DFT results

dissociation of Mo(NH)(OH)Cl* into Mo(OH)Cl* and NH* on Mo/N-terminated β-Mo₂N(001)
functional: rev-vdW-DF2
remark: this method missed its lab check; a much lower path may exist
forward activation barrier from the adsorbed reactant: 1.24 eV

threefold-coordinated Si atom bonded to two Si and one O, close to the Al₂O₃/Si(001) interface, 0.6 Å into the Si from interface 1, the upper (001) face of Si against Al2O3
functional: hybrid DFT (HSE06)
remark: one site in one model; this method failed its lab check
U_eff (q = 0): 0.36 eV

alpha-Al₂O₃ [R3̄c, no. 167], point defect Si_Al, charge 0, spin 1/2, about C3 symmetry, nucleus: Al with 6 O at 1.85 to 1.97 Å, 3.14 Å from the atom with the most spin, mean of 3 alike
functional: DD-PBE0 on HSE06 geometries
remark: this charge is never the stable one; the isotropic part lacks core polarization
isotropic component of the aluminum-27 hyperfine interaction: 6.03 MHz
axial hyperfine coupling constant b of ²⁷Al with A∥ = a + 2b: 0.56 MHz

the reaction cyclo[C(CH2)CCHCHCH]* → cyclo[C(CH)CCHCHCH]* + H* on Pt(111)
functional: RPBE//rev-vdW-DF2
remark: not checked against measurements
ΔE_rxn (species adsorbed separately): 0.20 eV

rock-salt MgO with 2 Sr for Mg in 16 formula units, one quasi-random cell, stress-free, space group Fmmm, pseudocubic axes a ≤ b ≤ c, single domain at 0 K and fixed strain
functional: r2SCAN+rVV10 with PBEsol's Born charges and ε∞
remark: this method missed its lab check; r2SCAN+rVV10 misses the rise in permittivity seen in real (Be,Mg)O films
lowest principal static k-value: 14.4
intermediate principal static relative permittivity: 17.8
largest principal component of the total (electronic + ionic) static dielectric tensor: 19.8

an isolated pair of neutral Si and Re atoms, lowest electronic state found, relative to the separate atoms
functional: scalar-relativistic Hartree-Fock
remark: not checked against measurements; lacks spin-orbit coupling, which matters here
energy relative to the separated atoms at R = 0.9 Å: 192.3 eV
energy relative to the separated atoms at R = 1 Å: 122.5 eV
energy relative to the separated atoms at R = 1.1 Å: 79.14 eV
energy relative to the separated atoms at R = 1.2 Å: 51.83 eV
energy relative to the separated atoms at R = 1.3 Å: 34.03 eV
energy relative to the separated atoms at R = 1.4 Å: 22.44 eV

GeH₄ adsorbed on bare Ti-terminated TiN(111), coverage 1.08 per nm², reacted: split into GeH (on Ti) and 3 × H (on Ti), 3 Ge-H bonds opened
functional: vdW-DF2
shortest bond from adsorbate Ge to surface Ti: 2.63 angstrom

gallium zinc oxide (amorphous, 1 Ga per 1 Zn), O atom (bonded to 2 Ga and 1 Zn at 1.83 to 1.93 Å), defect-free, quenched sample 1
functional: DFT (r2SCAN)
remark: such values missed their lab check; a learned potential made the glass
¹⁷O quadrupole coupling constant (C_Q): 5.17 MHz
electric field gradient asymmetry parameter: 0.71

α-cristobalite SiO2(101) with 4.9 single silanols per nm², ordered monolayer of the silanetriol C8H20O3Si (O-H* + R-Si(OH)3 → O-Si(OH)2R* + H2O, R = octyl), 4.9 molecules per nm², 2 per cell
functional: optB88-vdW on rev-vdW-DF2 geometries
remark: not checked against measurements; the silanes aren't cross-linked
ΔE_rxn per molecule (vs uncoated surface + gas, negative if favourable): -1.63 eV

AlCl3 adsorbed on bare C54-TiSi2(001), coverage 0.64 per nm², intact
functional: rev-vdW-DF2
remark: the thin slab distorts; the surface is metastable, as it has a lower form; at best metastable, as a reacted form is lower in r2SCAN+rVV10; a bond of the surface opens
shortest bond from adsorbate Cl to surface Ti: 2.47 angstrom

the gas-phase dissociation SiF4(NH3) → SiF4 + NH3
functional: CCSD(T)//ωB97X-D3(BJ)
remark: not checked against measurements
0 K bond dissociation energy: 0.26 eV

SiFN(CH₃)₂* → SiN(CH₃)₂* + F* on the Si-terminated Mo₃Si(110) surface
functional: harmonic transition-state theory on r2SCAN+rVV10//rev-vdW-DF2
remark: the same calculation in rev-vdW-DF2 missed its lab check on barriers
200 °C forward rate constant, log10(k/s⁻¹): 4.7
300 °C forward rate constant, log10(k/s⁻¹): 6.1
400 °C forward rate constant, log10(k/s⁻¹): 7.1
log₁₀(k_−1/s⁻¹), reverse step, per site with θ = 1 for each reacting adsorbate, T = 300 °C: 9.5

β-Si₃N₄(0001) surface with 6.0 NH₂ and 6.0 NH groups per nm², Si atom (in ClH2Si; bonded to 2 H and Cl, and to N of the surface) of the adsorbed product of the step N-H* + SiH2Cl2 → N-SiH2Cl* + HCl, coverage 0.67 per nm²
functional: r2SCAN+rVV10
remark: the product may have lower forms
interatomic distance between bonded Si and H atoms: 1.48 angstrom
interatomic distance between bonded Si and Cl atoms: 2.09 angstrom
adsorbate–substrate bond distance d(Si–N): 1.68 angstrom
height above the topmost non-hydrogen atom of the adsorbate-free surface: 1.6 angstrom

free pair of neutral selenium and barium atoms, lowest electronic state found, relative to the separate atoms
functional: scalar-relativistic Hartree-Fock
remark: not checked against measurements
energy relative to the separated atoms at R = 2.2 Å: 0.483 eV
energy relative to the separated atoms at R = 2.4 Å: -1.368 eV

hydroxylated wz-ZnO(0001) (5.6 μ-OH nm⁻²), C atom (in C2H5Zn; bonded to 3 H and C) of the adsorbed product of the step O-H* + ZnEt2 → O-ZnEt* + C2H6, coverage 0.92 per nm²
functional: PBEsol ΔSCF on r2SCAN+rVV10 geometries
remark: not checked against measurements; the slab has an unscreened polarization field; the product may have lower forms
core-level C 1s binding-energy shift (relative to C bonded to 3 H and C in gaseous ZnEt2): -2.23 eV

rs-Al₀.₈₃Sc₀.₁₇N with 4.17 cation% Y, stress-free, one quasi-random Al38Sc8Y2N48 cell
functional: r2SCAN+rVV10
remark: this method missed its lab check
total energy difference with respect to the wurtzite phase: 244.7 meV per formula unit